Computed values

Crystal  Space group  System  Functional  Result
CdZnS₂  P-4m2  -  r2SCAN+rVV10  bulk modulus 71 GPa
TlSc₄N₃  P6₃/mmc  -  r2SCAN  volume 14.2 Å³ per atom
monoclinic AlNbO4  C2/m  temperature: 300, mass of: Al, mass: 87.6  Boltzmann equation in r2SCAN, with Al's mass set to 87.6  share of the lattice thermal conductivity that is tunnelling between modes at 300 K by the Boltzmann equation in r2SCAN, with one element's mass changed 2.75 %; share of the heat-carrying phonons' scattering that is by four-phonon collisions at 300 K by the Boltzmann equation in r2SCAN, with one element's mass changed 3.4 %; free path beyond which half of the heat is carried at 300 K by the Boltzmann equation in r2SCAN, with one element's mass changed 70.6 nm; lattice thermal conductivity along a at 300 K by the Boltzmann equation in r2SCAN, with one element's mass changed 12.55 W/(m K); lattice thermal conductivity along b at 300 K by the Boltzmann equation in r2SCAN, with one element's mass changed 16.57 W/(m K); lattice thermal conductivity along c at 300 K by the Boltzmann equation in r2SCAN, with one element's mass changed 14.15 W/(m K)
Pd₂InAl  Fm-3m  -  r2SCAN  calculated band gap 0.00 eV
Zn3Ti2O7  Cmc21  (010) surface  r2SCAN  surface energy 1.05 J/m²
BiScTeO₆  P-31c  -  r2SCAN+rVV10  bulk modulus 142 GPa
PrBi3Se6  P21/m  -  r2SCAN+rVV10, harmonic  lowest phonon among the waves that double the cell (negative if imaginary) by r2SCAN 14 cm⁻¹; highest phonon at Γ without the LO shift by r2SCAN 193 cm⁻¹; lowest optical phonon at Γ (negative if imaginary) by r2SCAN 26 cm⁻¹; mean phonon frequency by r2SCAN 109 cm⁻¹; zero-point energy by r2SCAN 20.2 meV per atom; ratio of the lowest phonon gap's upper edge to its lower by r2SCAN with dispersion forces (1 if there is no gap) 1
La₂Ni₃Ga  P6₃/mmc  -  PBEsol  magnetic moment 0.00 μB per atom
Cu₄ZrTe₄  P-43m  -  r2SCAN  calculated band gap 1.47 eV
MgSn₂O₃  Cmcm  (100) surface  r2SCAN  ionization energy 4.74 eV
Cu₂InBSe₄  I-4  -  r2SCAN  shear modulus 32 GPa; Young's modulus 85 GPa
Ba3Sc2Cr2As2O5  I4/mmm  -  r2SCAN  volume 17.9 Å³ per atom